gaseous YH(OEt)2⁻, doublet, anion of: diethoxohydridoyttrium by ωB97X-D3(BJ) -> r(Y-H) (center to ligand) 2.069 angstrom, r(Y-O) (center to ligand) 2.052 angstrom, H–Y–O valence angle 108 °, θ(O–Y–O) 111 °